First-principles data

r²SCAN+rVV10 predicts that BuOH adsorbed on bare RuO2(110) (coverage 0.85 per nm², intact) (remark: the slab's magnetism is unchecked; the slab's magnetism is probably much exaggerated) has a minimum O-Ru distance between adsorbate O and surface Ru of 2.13 angstrom, a minimum H-Ru distance between adsorbate H and surface Ru of 2.01 angstrom, a shortest H-bond length, O-H···O, measured from the adsorbate's H to the acceptor O of 1.89 angstrom, a largest change in O–H bond distance upon adsorption of 0.025 angstrom, a largest change in C–H bond distance upon adsorption of 0.025 angstrom and a largest change in C–O bond distance upon adsorption of 0.020 angstrom.

r²SCAN+rVV10 gives 2,2,6,6-tetramethyl-3,5-heptanedione (enol) adsorbed on Ru(0001), with a quarter layer of O in hcp hollows (2×2) (molecular adsorption, coverage 0.57 nm⁻²) a minimum O-Ru distance between adsorbate O and surface Ru of 2.48 angstrom, a minimum H-Ru distance between adsorbate H and surface Ru of 2.04 angstrom, a largest change in C–H bond distance upon adsorption of 0.031 angstrom, a largest change in C–O bond distance upon adsorption of 0.019 angstrom and a largest-magnitude change in C-C bond length on adsorption (signed) of -0.015 angstrom.